1. Mg1 S3 Zn2 (Cmc21): HISS theoretical direct gap E_g,dir 4.324 eV
2. S2 Se1 Sr3 (P-3m1): HSE06 theoretical E_g 3.21 eV
3. C3 Hf4 N3 Zr2 (Pmm2), neutral Hf vacancy defect (Vac_{Hf}) (site 3 of 4), 24-atom cell: PBEsol electronic DOS in a window of about ±0.4 eV centered on the Fermi energy 0.199 states/eV per atom
4. (001)-oriented Bi1 Ca2 F1 surface (P21/c), 6.9 Å film: vdW-DF3-opt1 (remark: doubtful: it includes the strain energy of another functional's geometry) surface energy per unit area 0.52 J m⁻²
5. (110)-oriented Nb1 Pd1 Zn2 surface (P4/mmm), 6.1 Å film: PBEsol work function Φ 4.46 eV
6. In1 Sc3 Zn2 (P4/mmm): r2SCAN electronic DOS in a window of about ±0.2 eV centered on the Fermi energy 0.660 states/eV per atom
7. MgCu4Sn-type MgLaNi4, Li substitutional on Mg (Li_{Mg}), 1 in 4: SCAN (remark: doubtful: it includes the strain energy of another functional's geometry) substitutional energy 0.15 eV
8. Cd3 O2 S1 (Cc): r²SCAN+D3(BJ)-ATM theoretical widest band gap in the vicinity of the Fermi level 0.428 eV, theoretical HOMO-LUMO energy gap ΔE_HL 0.428 eV
9. Bi1 Mg5 Rh6, thin (010)-oriented layer, about 13 Å thick ({110} on the underlying cubic axes), with Zn for the outermost Mg: r2SCAN electronic DOS in a window of about ±0.2 eV centered on the Fermi energy 0.419 states/eV per atom
10. Co4 Ge6 Hf1 (I-42m): HSE06 theoretical E_g 0.00 eV
11. LaPtSn (P31m), neutral Sn vacancy, 27-atom cell: MGGAC electronic DOS in a window of about ±0.4 eV centered on the Fermi energy 0.434 states/eV per atom
12. Ge1 Rh1 Te3 (R-3), nanosheet, 1 layer: r2SCAN theoretical direct gap E_g,dir 1.187 eV